{"formula": "β-Si3N4", "sg": "#176", "case": "B(Si)-P(Si) pair, charge -1, spin 1/2, about C1 symmetry, nucleus: Si with 4 N at 1.75 to 1.79 Å, 2.52 Å from the atom with the most spin", "xc": "hybrid DFT (HSE06)", "remark": "this charge is never the stable one; the isotropic part lacks core polarization", "²⁹Si isotropic hyperfine coupling constant [MHz]": -2.70, "anisotropic ²⁹Si hyperfine constant b (A∥ = a + 2b) [MHz]": -10.6}
{"formula": "diamond cubic Si", "sg": "#227", "case": "Rh(i), charge 0, spin 1/2, about C2v symmetry, nucleus: Si with 4 Si at 2.35 to 2.36 Å, 4.53 Å from the atom with the most spin, mean of 4 alike", "xc": "PBEsol on HSE06 geometries", "remark": "not a gapped ground state in this method; sensitive to the k-mesh; the isotropic part lacks core polarization", "²⁹Si isotropic hyperfine coupling constant [MHz]": -10.4, "anisotropic ²⁹Si hyperfine constant b (A∥ = a + 2b) [MHz]": -1.85}
{"formula": "4H-SiC", "sg": "#186", "case": "Ti(Si)-V(C) pair, 4H polytype, charge +1, spin 1/2, on the hexagonal site of C and the quasi-cubic site of Si, about Cs symmetry, nucleus: Si with 4 C at 1.88 to 1.93 Å, 4.79 Å from the atom with the most spin", "xc": "DD-PBE0 on HSE06 geometries", "remark": "the isotropic part lacks core polarization", "²⁹Si isotropic hyperfine coupling constant [MHz]": -20.9, "anisotropic ²⁹Si hyperfine constant b (A∥ = a + 2b) [MHz]": -3.12}
{"formula": "low quartz (SiO2)", "case": "Zr(Si)-V(Si) pair, charge -1, spin 1/2, about C1 symmetry, nucleus: Si with 4 O at 1.61 to 1.62 Å, 4.15 Å from the atom with the most spin", "xc": "PBEsol on HSE06 geometries", "remark": "the isotropic part lacks core polarization", "²⁹Si isotropic hyperfine coupling constant [MHz]": -1.16, "anisotropic ²⁹Si hyperfine constant b (A∥ = a + 2b) [MHz]": -0.28}